First-principles data

crystal & symmetry & theory & result \\
\hline
cubic IrMn4Mo & F-43m, #216 & r2SCAN & abs(m_spin) on Mn (SOC) 2.37 Bohr magnetons \\
monoclinic PdBa5I4 & C2/m, #12 & r2SCAN+rVV10 & abs(m_spin) on Ba (SOC) 0.12 Bohr magnetons \\
rhombohedral PuSc3Rb4Te8 & R-3m, #166 & r2SCAN+rVV10 & abs(m_spin) on Pu (SOC) 4.75 Bohr magnetons \\
monoclinic PdCoHf4P2 & Pm, #6 & r2SCAN & abs(m_spin) on Co (SOC) 0.67 Bohr magnetons \\